Task: estimate the r2SCAN+rVV10 result for a neutral Te vacancy (site 3 of 4) in Mo3VTe8 in P-6m2 (36-atom cell).
Answer: calculated gap between filled and empty levels 0.000 eV

Task: estimate the rev-vdW-DF2 result for orthorhombic Sn3CaS4 in Cmmm.
Answer: calculated gap between filled and empty levels 0.000 eV

Q: What does GGA-PBEsol give for β-CoSO4 (remark: not the ground state)?
A: The calculated gap between filled and empty levels is 0.317 eV.

Task: estimate the GGA-PBEsol result for V substituting for Sb in Sb2Se2Te in R-3m (1 in 14).
Answer: calculated gap between filled and empty levels 0.023 eV

Q: What does LDA give for a neutral Sc interstitial in Sc2Te3 in C2/m (30-atom cell)?
A: The calculated gap between filled and empty levels is 0.000 eV.

Q: What does GGA-PBEsol give for the neutral point defect Vac_As (site 2 of 5) in orthorhombic Ga2In4PAs5 in Pmm2 (supercell of 24 atoms)?
A: The calculated gap between filled and empty levels is 0.000 eV.

Task: estimate the HSE06 result for the point defect Ir_Zn in spinel Ga2ZnO4 in Fd-3m (1-in-4 replacement).
Answer: calculated gap between filled and empty levels 1.771 eV, net spin moment of the cell 3 μB and largest spin moment on one atom 2.273 μB

Task: estimate the HSE06 result for monoclinic Zn3Hg12Cd6Te19I2 in Cm (near configuration).
Answer: calculated gap between filled and empty levels 0.000 eV

Q: What does optB88-vdW give for the point defect Ge_Sb (site 3 of 3) in tetragonal Ga7As2Sb5 in I-4m2 (1-in-10 replacement)?
A: The calculated gap between filled and empty levels is 0.000 eV.

Q: What does optB86b-vdW give for Tl substituting for Hg in CdHgTe2 in P3m1 (1 in 9)?
A: The calculated gap between filled and empty levels is 0.000 eV.

Task: estimate the PBEsol+D3(BJ) result for the neutral point defect P_Cu in hexagonal CuMg2Ca2P3 in P63/mmc (supercell of 48 atoms).
Answer: calculated gap between filled and empty levels 0.128 eV

Q: What does LDA give for the point defect I_Se (3-fold site) in hexagonal VTaNa2Se4 in P-6m2 (1-in-16 replacement) (remark: doubtful)?
A: The calculated gap between filled and empty levels is 0.000 eV.